First-principles data

Crystal & Case & Functional & Remark & E − E_Pca2_1 [meV per formula unit] \\
\hline
monoclinic (P21/c) Hf0.5Zr0.5O2 with Ge on 9.38% of the cation sites & stress-free, one quasi-random Zr15Hf14Ge3O64 cell & HSE06 on r2SCAN+rVV10 geometries & not checked against measurements & -55.2 \\